Computed values

In3AlP2As2 (space group P3m1, No. 156), Se substitutional on As (Se(As)) (next to 4 In), 1 out of 8 | r²SCAN | lattice parameter along the a axis: 4.168 Å | cell length c: 13.75 Å | average bond length at the dopant site (4 nearest neighbors): 2.724 Å | ΔV_atom/V_atom: 0.836 %
GaAl4P4As (space group Imm2), (100) surface, 7.8 Å film | PET-OMat-S (machine-learned potential) | specific surface energy: 0.81 J m-2
Mo2Ru5 (space group R-3m), (0001) surface, 15.5 Å film | r²SCAN | DOS near EF (about ±0.2 eV): 1.093 states/eV per atom
MgLa3AlS7 (space group P63), P substituting for S (site 3 of 3), 1 in 14 | HSE (remark: doubtful: it includes the strain energy of another functional's geometry) | energy of substitution: 3.05 eV
Cd7Se6Te (space group R3m, No. 160), neutral Se-site vacancy (V(Se)) (site 1 of 6), 42-atom supercell, elemental reference states | PET-MAD-S 1.6 (machine-learned potential) | E_form: 2.94 eV
NaAlPO4F (space group C2/c), Ge substituting for P, 1 in 4 | GGA-PBEsol | net spin magnetic moment per cell: 0.997 μ_B | highest spin moment of any atom: 0.218 μ_B
LaCu7O12 (space group Im-3), neutral La-on-Cu antisite (4-fold site), 40-atom cell | GGA-PBEsol | DOS near EF (about ±0.4 eV): 0.445 states/eV per atom
(010) La3Pd2Sn4 surface (space group C2/m, No. 12), t_film = 7.0 Å | GGA-PBEsol | WF: 3.74 eV
HfSnO4 (space group P-421m, No. 113), neutral Sn-on-Hf antisite defect (Sn(Hf)), 24-atom supercell, elemental reference states | r²SCAN (remark: doubtful) | E_form: 5.52 eV
BaSr4Ca (space group P4/mmm) | GGA-PBEsol (remark: without LO-TO splitting) | highest phonon wavenumber at q = 0 (without LO–TO splitting): 132 cm^-1
K2Na2SSe (space group P4mm, No. 99), neutral S-site vacancy (V(S)), supercell of 48 atoms | vdW-DF-C09 | theoretical largest eigenvalue gap in the neighborhood of the Fermi level: 1.488 eV | theoretical energy separation between the highest filled and lowest empty states: 1.026 eV
Ba2TiSnO6 (space group Amm2, No. 38) | r²SCAN | lattice parameter along the a axis: 8.069 Å | unit-cell parameter b: 5.797 Å | cell length c: 5.824 Å
Mg3Mn2SnBr18 (space group P-1, No. 2) | PBEsol+DMFT | theoretical energy gap: 0.81 eV
K2CaCdSb2 (space group P-4m2, No. 115) | SCAN0 | theoretical largest eigenvalue gap in the neighborhood of the Fermi level: 2.223 eV | theoretical energy separation between the highest filled and lowest empty states: 2.223 eV
MoCoGa (space group I4mm) | vdW-DF2 | theoretical energy gap: 0.00 eV
BaSrRu2O6 (space group P63/mmc, No. 194) | GGA-PBEsol | volume per atom: 12.8 Å3/atom